First-principles data

Compound, Case, Theory, Remark, Charge-transition level (0/-1) above the valence band edge of bixbyite In2O3 [eV]
interstitial H defect in the near-interface region of an amorphous Al2O3/bixbyite In2O3(001) stack, "7.3 Å into the bixbyite In2O3 from interface 1, bonded to 1 O at charge +1, bonded to 2 In at charge -1", HISS, one site in one model; a metastable level in HSE06; the same calculation in HSE06 missed its lab check, 2.81